DFT results

thortveitite-type In2Ge2O7 (space group C2/m), Si substituting for Ge, 25% Si | GW (G0W0@PBEsol) | theoretical maximum gap around the Fermi energy 4.011 eV | theoretical energy gap between occupied and unoccupied states 4.011 eV [expt.: undoped In2Ge2O7 (C2/m): band gap 4.43 eV]
(10-10)-oriented SrNiSi2 surface (space group R-3m, No. 166), 4.5 Å thick | DFT (r2SCAN) | mean nearest-neighbour distance 2.496 Å | film thickness (nucleus to nucleus) 2.809 Å | smallest interatomic separation 2.256 Å
In3Ga2Al3As8 (space group Cm, No. 8), B_Al defect (site 1 of 3), 1/9 substitution | SCAN+rVV10 (remark: doubtful: it includes the strain energy of another functional's geometry) | energy of substitution 2.0 eV
AlBiS2 (space group P-1, No. 2) | DFT-PBEsol | a 3.480 Å | cell parameter along the b axis 6.096 Å | unit-cell parameter c 8.400 Å | D_calc 5.765 g cm⁻³ | mean nearest-neighbour distance 2.485 Å | mean Al–neighbor distance (6 nearest neighbors) 2.404 Å
Co4B6O13 (space group I-43m, No. 217) | PBEsol+U (remark: not the ground state) | largest local spin magnetic moment μ_spin 2.771 μ_B
Hf6NO (space group P-31c, No. 163), Zr_Hf defect, with 8.33% zirconium | hybrid DFT (HSE06) | DOS within ~0.4 eV of EF 0.368 states/eV per atom
(010)-oriented barytocalcite BaCaC2O6 surface, 5.2 Å thick | DFT-PBEsol | VBM depth below vacuum 6.2 eV
Cu2HgSiS3Se (space group Cm) | DFT (r2SCAN) | CBM effective mass 0.15 mₑ
Ca3MgPd8 (space group Cm, No. 8), neutral Mg_Pd defect (site 3 of 4), 36-atom cell, chemical potentials of the pure elements | DFT (r2SCAN) | ΔEf -0.1 eV
hexagonal Gd2O3 (space group P-3m1, No. 164) | PBEsol+SOC | largest local spin magnetic moment μ_spin 6.736 μ_B | largest magnitude of the atomic orbital moment μL 0.016 μ_B
(110)-oriented MoMnFeGa surface (space group F-43m, No. 216), 6.1 Å thick | DFT-PBEsol | DOS within ~0.2 eV of EF 0.923 states/eV per atom | degree of spin polarisation around EF -11.58 % | largest local spin magnetic moment μ_spin 2.869 μ_B
Ca2Zn3Ga4Si (space group C222, No. 21), Cd_Ga defect (site 3 of 3), 1/12 substitution | hybrid DFT (HSE06) | DOS within ~0.4 eV of EF 0.206 states/eV per atom
(100)-oriented TiIr2Ga surface (space group I4/mmm, No. 139), 4.1 Å thick | DFT-PBEsol | theoretical electronic band gap 0.0 eV
Hg3Te2Se (space group Pm, No. 6) | hybrid DFT (HSE06) (remark: doubtful: it includes the strain energy of another functional's geometry) | energy of mixing ΔE_mix (reference states: HgSe and HgTe, both in space group R3m) 8.263 meV per atom
MgMn2O8 (space group P-3m1, No. 164) | r²SCAN+rVV10 (remark: doubtful) | hole effective mass (harmonic mean over directions) 2.453 mₑ
(11-20)-oriented Ba2MgAu surface (space group R3m, No. 160), 14.2 Å thick | DFT-PBEsol | theoretical electronic band gap 0.0 eV
Hf2TiSiO8 (space group I-4m2), In substituting for Si, 1 in 4 | DFT-PBEsol | total magnetization of the cell 0.952 μ_B | largest local spin magnetic moment μ_spin 0.090 μ_B
MgCoCrS4 (space group Imma, No. 74), neutral V_S defect (next to 2 Co, 1 Cr and 1 Mg), 28-atom host supercell | DFT-PBEsol | total magnetization of the cell 12 μ_B | largest local spin magnetic moment μ_spin 2.784 μ_B
Pd4Cu3Al2 (space group P-3m1), (11-20) surface, 8.4 Å film | DFT (r2SCAN) | surface energy σ 1.6 J/m²
Y6SbP2Se3 (space group P-1, No. 2), S_P defect, 1/6 substitution | DFT-PBEsol | DOS within ~0.4 eV of EF 0.338 states/eV per atom
CaIrNiP2 (space group I-4m2, No. 119), As_P defect, 1/10 substitution | DFT (LDA) | DOS within ~0.4 eV of EF 0.546 states/eV per atom
(10-11)-oriented Ni2CuSn4 surface (space group R-3m, No. 166), 10.7 Å thick | DFT (r2SCAN) | workfunction 4.5 eV
Hf2AlN MAX phase, neutral N_i defect, 32-atom cell, chemical potentials of the pure elements | hybrid DFT (HSE06) (remark: doubtful: it includes the strain energy of another functional's geometry) | ΔEf -0.4 eV
LaZnSi (space group P63/mmc, No. 194), In_Si defect, 1/12 substitution | hybrid DFT (HSE06) | DOS within ~0.4 eV of EF 0.500 states/eV per atom